SnGe6Si (Cm) was studied in HSE06, where its theoretical occupied-unoccupied gap equals 0.092 eV.
Within PBEsol, substitutional silicon on the arsenic site (next to 3 Ga and 1 In) in trigonal As3Ga3InSb (P3m1, #156) (1 out of 12) is found to have a theoretical occupied-unoccupied gap of 0.000 eV.
Within LAK, substitutional bismuth on the tellurium site (next to 4 Cd) in monoclinic Cd3Hg2Se2Te3 (Cm, #8) (1 out of 9) is found to have a theoretical occupied-unoccupied gap of 0.000 eV.
A neutral interstitial lithium atom in hexagonal Bi2O6Sr (P63/mcm, #193) (supercell of 36 atoms) was studied in HSE06, where its theoretical occupied-unoccupied gap equals 0.000 eV.
Sn substituting for P in BaFe2P2O8 (R-3) (12.5% Sn) was studied in r2SCAN (remark: doubtful: the run may have ended in a false, metastable or unconverged electronic or spin state), where its theoretical occupied-unoccupied gap equals 0.000 eV.
Substitutional arsenic on the tellurium site (site 1 of 2) in trigonal Cd3Hg3S4Te2 (P3m1, #156) (1 out of 6) was studied in HISS, where its theoretical occupied-unoccupied gap equals 0.000 eV.
orthorhombic CGe5Si6 (C222, #21) was studied in LDA, where its theoretical occupied-unoccupied gap equals 0.015 eV.
Within r2SCAN, substitutional platinum on the magnesium site in cubic Mg2Si (1 out of 16) is found to have a theoretical occupied-unoccupied gap of 0.000 eV.
N substituting for O (next to 1 Nb) in ZrNbO4F (P2221) (1 in 16) was studied in DD-PBE0, where its theoretical occupied-unoccupied gap equals 2.827 eV, its total spin magnetic moment of the cell equals 1 μB and its maximum spin magnetic moment on a single atom equals 0.662 μB.
Within HSE06, the neutral scandium vacancy (site 1 of 2) in cubic N8Sc7Y (Fm-3m, #225) (supercell of 32 atoms) is found to have a theoretical occupied-unoccupied gap of 0.000 eV.
Within HSEsol, a neutral tin self-interstitial in rhombohedral S8Sn3Ti (R-3m, #166) (supercell of 24 atoms) (remark: doubtful: the moment doesn't fit the electron count, so bands are partly filled on this k-mesh) is found to have a theoretical occupied-unoccupied gap of 0.000 eV, a total spin magnetic moment of the cell of 1 μB and a maximum spin magnetic moment on a single atom of 0.565 μB.
Within HISS, the neutral phosphorus vacancy (site 2 of 4) in monoclinic As3Ga6InP4 (Cm, #8) (supercell of 42 atoms) is found to have a theoretical occupied-unoccupied gap of 0.000 eV.
A neutral Sn vacancy (site 2 of 2) in ZrTiSn2Se8 (P3m1) (48-atom cell) was studied in LDA (remark: doubtful: the moment doesn't fit the electron count, so bands are partly filled on this k-mesh), where its theoretical occupied-unoccupied gap equals 0.000 eV.
monoclinic As5Ga7Sb2 (Cm, #8) was studied in SG4, where its theoretical occupied-unoccupied gap equals 0.000 eV.
Within HISS, a neutral vanadium-on-indium antisite (site 1 of 2) in triclinic In2O6VZn (P1, #1) (supercell of 30 atoms) is found to have a theoretical occupied-unoccupied gap of 3.028 eV, a total spin magnetic moment of the cell of 5 μB and a maximum spin magnetic moment on a single atom of 1.624 μB.
Within HSE06, substitutional bismuth on the tellurium site (next to 2 Cd and 2 Hg) in monoclinic Cd4HgS3Te2 (Cm, #8) (1 out of 6) is found to have a theoretical occupied-unoccupied gap of 0.000 eV.
A neutral V-on-Y antisite in scheelite-type YVO4 (I41/a) (24-atom cell) was studied in r2SCANh, where its theoretical occupied-unoccupied gap equals 2.295 eV and its total spin magnetic moment of the cell equals 2 μB.
The neutral lutetium vacancy in orthorhombic LuO5ScZr (Cmc21, #36) (supercell of 32 atoms) was studied in SCAN0, where its theoretical occupied-unoccupied gap equals 3.169 eV, its total spin magnetic moment of the cell equals 3 μB and its maximum spin magnetic moment on a single atom equals 0.737 μB.
Within BEEF-vdW, substitutional selenium on the aluminum site (site 1 of 2) in monoclinic Al4O7Sr (C2/c, #15) (1 out of 8) is found to have a theoretical occupied-unoccupied gap of 0.719 eV.
Within optB88-vdW, a neutral copper-on-aluminum antisite in rhombohedral Al3CuNb2 (R-3m, #166) (supercell of 24 atoms) is found to have a theoretical occupied-unoccupied gap of 0.000 eV.
A neutral I vacancy in RbGeBr2I (P21/m) (30-atom cell) was studied in DD-r2SCANH, where its theoretical occupied-unoccupied gap equals 2.664 eV, its total spin magnetic moment of the cell equals 1 μB and its maximum spin magnetic moment on a single atom equals 0.370 μB.
The neutral indium vacancy (site 5 of 6) in rhombohedral AlGaIn6P8 (R3m, #160) (supercell of 48 atoms) was studied in HSE06, where its theoretical occupied-unoccupied gap equals 0.000 eV.
The neutral indium vacancy (site 2 of 2) in tetragonal Ga3In4Sb7 (I-4m2, #119) (supercell of 28 atoms) was studied in LDA, where its theoretical occupied-unoccupied gap equals 0.000 eV.
Within PBEsol, trigonal CdPb2SeTe2 (P3m1, #156) is found to have a theoretical occupied-unoccupied gap of 0.192 eV and a theoretical max. energy gap near E_F of 0.269 eV.
triclinic Gd4Nb4O15P (P1, #1) was studied in HISS, where its theoretical occupied-unoccupied gap equals 1.923 eV and its maximum spin magnetic moment on a single atom equals 6.949 μB.
Within mBEEF, substitutional indium on the cadmium site in trigonal Cd2RaSb2 (P-3m1, #164) (1 out of 12) is found to have a theoretical occupied-unoccupied gap of 0.000 eV.
Within r2SCAN, a neutral As vacancy (next to 4 In) in InGa2PAs2 (P3m1) (36-atom cell) is found to have a theoretical occupied-unoccupied gap of 0.000 eV.
Ta substituting for Sc (8-fold site) in YSc4Ir5 (P4/mmm) (1 in 16) was studied in SOGGA11, where its theoretical occupied-unoccupied gap equals 0.000 eV.
Substitutional titanium on the aluminum site in 2H delafossite AlCuO2 (1 out of 18) was studied in HISS, where its theoretical occupied-unoccupied gap equals 3.790 eV, its total spin magnetic moment of the cell equals 1 μB and its maximum spin magnetic moment on a single atom equals 0.771 μB.
Substitutional vanadium on the hafnium site in monoclinic Ba2HfTe4 (P21/m, #11) (1 out of 4) was studied in r2SCAN+rVV10, where its theoretical occupied-unoccupied gap equals 0.457 eV.
Within GAM, the neutral hydrogen vacancy (site 1 of 2) in monoclinic CaH4O6Se (C2/c, #15) (supercell of 24 atoms) is found to have a theoretical occupied-unoccupied gap of 1.109 eV.
Within HSE06, substitutional lead on the indium site (site 5 of 7) in monoclinic In7P6Sb (Cm, #8) (1 out of 21) is found to have a theoretical occupied-unoccupied gap of 0.000 eV.